First-principles data

Calculations on Ag1 Mo1 Nb2 Ru4 in P4/mmm, tetragonal (-3% equibiaxial strain in (001)) with optB88-vdW yield a near-Fermi-level density of states (DOS, window half-width ≈ 0.2 eV) of 0.846 states/eV per atom.